## NbZrS2Te2 (Cm)
HSE06+D3(BJ) results
ΔEf: -1.11 eV atom⁻¹